1. orthorhombic ScMg2 (Cmcm, no. 63): r²SCAN perceptual lightness L* 81, color coordinate a* -1, CIELAB yellow-blue coordinate b* 1, chroma in the CIE L*a*b* colour space 1
2. orthorhombic Sc6Rh5Pt (Cmmm, no. 65): r²SCAN Re(ε) at 633 nm -6.4, imaginary part of the dielectric constant at a wavelength of 633 nm 10
3. tetragonal Sr2Rh4GaSb3 (P-4m2, no. 115): r²SCAN Bader partial charge averaged over Sr sites 1.40 e, Bader partial charge averaged over Rh sites -0.80 e, Bader partial charge averaged over Ga sites 0.30 e, Bader partial charge averaged over Sb sites 0.03 e
4. tetragonal MgGa4 (I4/mmm, no. 139): r²SCAN bandwidth of hyperbolic dispersion 0.00 eV, mean imaginary part of the interband dielectric function from 800 to 2500 nm 40
5. tetragonal AcRhPO (P4/nmm, no. 129): r²SCAN mean atoms-in-molecules (AIM) basin volume for Ac 22.4 Å^3, mean atoms-in-molecules (AIM) basin volume for Rh 17.8 Å^3, mean atoms-in-molecules (AIM) basin volume for P 20.6 Å^3, mean atoms-in-molecules (AIM) basin volume for O 14.1 Å^3
6. hexagonal BaGa(BO3)F2 (P63/m, no. 176): r²SCAN bulk modulus 78 GPa
7. monoclinic Cs4BrClF2 (P2/m, no. 10): HSE06 calculated band gap 5.87 eV
8. orthorhombic Gd2Pt3InGa4 (Cmc21, no. 36): r²SCAN d ln M/d ln V 0.07, bulk modulus 117 GPa
9. orthorhombic VCr3Mn4 (Pmmm, no. 47): r²SCAN maximum ρλ over the transport axes 17.6 ×10⁻¹⁶ Ω m², degree of transport spin polarisation 80 %
10. rhombohedral CdSeF6 (R-3, no. 148): r2SCAN shifted to the HSE06 gap direct optical absorption onset E_onset at 1 μm⁻¹ 5.28 eV, calculated optical absorption onset relative to Eg 0.46 eV, direct optical absorption onset E_onset at 10 μm⁻¹ 5.31 eV, direct absorption coefficient at 589 nm 0.00 per μm, ideal solar cell efficiency for a 0.5 μm thick absorber with direct absorption only 0.0 %
11. tetragonal CaRhN (P4/mmm, no. 123): r²SCAN formation energy per atom -0.72 eV per atom
12. monoclinic PbLa2F8 (C2/m, no. 12): r2SCAN + spin-orbit coupling r2SCAN Eg w/ SOC 5.39 eV